{"compound": "ThAgLiRb2O4", "space_group": "No. 8", "method": "DFT (r2SCAN)", "remark": "doubtful: the cell and its end members may not have kept one structure", "ΔH_mix relative to Rb2Li2ThO4 (C2/m) and Rb2Ag2ThO4 (C2/m) [meV per atom]": 22.74}